Computed values

Formula & Case & Theory & Remark & log10 k_fwd (s⁻¹) at 200 °C & log10 k_fwd (s⁻¹) at 300 °C & log10 k_fwd (s⁻¹) at 400 °C & lg(k_rev/s⁻¹) at 300 °C, site-normalised, unit coverages & log10 of the reactive sticking coefficient at 300 °C, neglecting site blocking by the layer \\
\hline
the reaction CH3CH2OH* → CH3CH2O* + H* on Ir(111) precovered with 7.8 Cl per nm² & 1.03 nm² cell & harmonic transition-state theory on rev-vdW-DF2 & this method missed its lab check on clean surfaces' barriers; the layer rearranges into a higher form than its reference, and a lower one may exist; the search may have missed a lower arrangement of the layer & -0.3 & 2.0 & 3.6 & 9.7 & -9.7 \\